Calculations on neutral interstitial gold in NbAu$_2$Ag (space group Cm) (36-atom supercell) with HSE12 yield a DOS near E$_F$ (about ±0.4 eV) of 0.362 states/eV per atom.

Calculations on ordered Mg$_{0.5}$Zn$_{1.5}$RhSi (space group P3m1) with DFT-LDA yield a DOS near E$_F$ (about ±0.4 eV) of 0.208 states/eV per atom.

With DFT (r2SCAN), we obtain for CaAuAl$_4$Ge$_2$ (space group R$\bar{3}$m) a DOS near E$_F$ (about ±0.4 eV) of 0.180 states/eV per atom.

Calculations on a sulfur substitutional on tellurium (next to 3 Ti) in ordered Zr$_{0.5}$Ti$_{0.5}$SeTe (space group P3m1) (substituted fraction x = 1/8) with rev-vdW-DF2 yield a DOS near E$_F$ (about ±0.4 eV) of 0.424 states/eV per atom.

With hybrid DFT (HSE06), we obtain for a silicon substitutional on germanium (site 2 of 4) in Y$_3$Mn$_2$Ge$_7$ (space group Cmmm) (doped with 7.14% silicon) a DOS near E$_F$ (about ±0.4 eV) of 0.398 states/eV per atom.

Calculations on a neutral interstitial carbon atom in ordered HfAs$_{0.5}$P$_{0.5}$ (space group R3m) (52-atom supercell) with r2SCAN+SOC yield a DOS near E$_F$ (about ±0.4 eV) of 0.196 states/eV per atom.

Calculations on a tellurium substitutional on selenium (site 3 of 4) in TaMo$_3$S$_4$Se$_4$ (space group P1) (substituted fraction x = 1/8) with r2SCAN+rVV10 yield a DOS near E$_F$ (about ±0.4 eV) of 0.281 states/eV per atom.

Calculations on RuCo$_2$Ni$_3$Al$_6$ (space group P2/m) with HISS yield a DOS near E$_F$ (about ±0.4 eV) of 0.234 states/eV per atom, a spin polarisation of the electronic states near the Fermi level of 6.92 % and a maximum atom-resolved spin moment of 1.433 μ_B.

Calculations on a neutral scandium monovacancy in Sc$_3$PtGa$_5$ (space group P$\bar{6}$2m) (27-atom supercell) with r2SCAN+SOC yield a DOS near E$_F$ (about ±0.4 eV) of 0.321 states/eV per atom.

With DFT (PBEsol), we obtain for a neutral rhodium antisite on the lanthanum site in La$_2$Rh$_3$Al (space group R$\bar{3}$m) (24-atom supercell) a DOS near E$_F$ (about ±0.4 eV) of 0.521 states/eV per atom.

With DFT (PBEsol), we obtain for a selenium substitutional on iridium in rutile IrO$_2$ (doped with 6.25% selenium) a DOS near E$_F$ (about ±0.4 eV) of 0.463 states/eV per atom.

With r2SCAN+rVV10, we obtain for Ti4CrPd3 (space group P4/mmm) a DOS near E$_F$ (about ±0.4 eV) of 1.075 states/eV per atom.

With DFT (r2SCAN), we obtain for a sodium substitutional on titanium in C11b Ti$_2$Pd (substituted fraction x = 1/18) a DOS near E$_F$ (about ±0.4 eV) of 0.799 states/eV per atom.

With BEEF-vdW, we obtain for Au substituting for Ni in TiCoNiCu (space group Pmmm) (1 in 8) a DOS near E$_F$ (about ±0.4 eV) of 0.668 states/eV per atom.

With rVV10, we obtain for Cl substituting for S (site 4 of 5) in Sn4S5Te3 (space group P3m1) (1 in 15) a DOS near E$_F$ (about ±0.4 eV) of 0.493 states/eV per atom.

With r2SCAN+SOC, we obtain for a neutral hafnium antisite on the titanium site in HfTi$_2$MoN$_4$ (space group P$\bar{3}$m1) (32-atom supercell) a DOS near E$_F$ (about ±0.4 eV) of 0.440 states/eV per atom.

Calculations on Pd substituting for Ni in NiSeS (space group P213) (1 in 8) with DFT (r2SCAN) yield a DOS near E$_F$ (about ±0.4 eV) of 0.679 states/eV per atom.

Calculations on a silicon substitutional on phosphorus in ordered AlP$_{0.5}$As$_{0.5}$ (space group C2/m) (substituted fraction x = 1/12) with hybrid DFT (HSE06) yield a DOS near E$_F$ (about ±0.4 eV) of 0.182 states/eV per atom.

Calculations on Mg$_3$TiNi$_4$ (space group P4/mmm) with r2SCAN+rVV10 yield a DOS near E$_F$ (about ±0.4 eV) of 0.581 states/eV per atom.

With SCAN+rVV10, we obtain for Ru$_2$Rh$_3$CoAl$_6$ (space group I4/mmm) (remark: doubtful) a DOS near E$_F$ (about ±0.4 eV) of 0.257 states/eV per atom.

Calculations on a bismuth substitutional on tin (site 1 of 3) in Ba$_2$CuZn$_3$Sn$_4$ (space group C222) (substituted fraction x = 1/12) with BEEF-vdW yield a DOS near E$_F$ (about ±0.4 eV) of 0.339 states/eV per atom.

With rVV10, we obtain for LaPt$_4$Zn (space group F$\bar{4}$3m) a DOS near E$_F$ (about ±0.4 eV) of 0.401 states/eV per atom.

With BEEF-vdW, we obtain for N substituting for C (next to 3 Mo and 3 Ta) in Ta3MoC2 (space group P3m1) (1 in 8) a DOS near E$_F$ (about ±0.4 eV) of 0.371 states/eV per atom.

Calculations on a neutral zirconium monovacancy (site 3 of 5) in Hf$_2$Zr$_5$C$_3$N$_4$ (space group Cm) (42-atom supercell) with r2SCAN+SOC yield a DOS near E$_F$ (about ±0.4 eV) of 0.208 states/eV per atom.

With HSE12, we obtain for LaRh$_2$Cu$_4$ (space group I4/mmm) a DOS near E$_F$ (about ±0.4 eV) of 0.532 states/eV per atom.

Calculations on a neutral molybdenum antisite on the palladium site in MoPd$_4$ (space group I4/m) (30-atom supercell) with DFT (r2SCAN) yield a DOS near E$_F$ (about ±0.4 eV) of 0.771 states/eV per atom.

With hybrid DFT (HSE06), we obtain for Co2Cu2In2BiSb (space group Pm) a DOS near E$_F$ (about ±0.4 eV) of 0.351 states/eV per atom and a formation energy referenced to the Pmn21 phases of CoCuInBi and CoCuInSb of 7.524 meV/atom.

With hybrid DFT (HSE06), we obtain for a magnesium substitutional on tin (4-fold site) in Ba$_2$Pd$_4$Sn$_3$Bi (space group P$\bar{4}$m2) (substituted fraction x = 1/9) a DOS near E$_F$ (about ±0.4 eV) of 0.397 states/eV per atom.

With hybrid DFT (HSE06), we obtain for a cadmium substitutional on indium in Mg$_8$Ag$_2$In (space group Imm2) (substituted fraction x = 1/4) a DOS near E$_F$ (about ±0.4 eV) of 0.275 states/eV per atom.

With r2SCAN+SOC, we obtain for a zinc substitutional on rhodium in Ti$_2$Rh (space group I4/mmm) (substituted fraction x = 1/9) a DOS near E$_F$ (about ±0.4 eV) of 0.590 states/eV per atom.

With vdW-DF3-opt2, we obtain for a neutral palladium antisite on the tin site (site 5 of 5) in PdAu$_2$Cu$_4$Sn$_5$ (space group P3m1) (36-atom supercell) a DOS near E$_F$ (about ±0.4 eV) of 0.412 states/eV per atom.

Calculations on a neutral tellurium antisite on the sulfur site (site 2 of 2) in Hf$_3$S$_2$SeTe$_3$ (space group Cm) (27-atom supercell) with DFT-LDA yield a DOS near E$_F$ (about ±0.4 eV) of 0.216 states/eV per atom.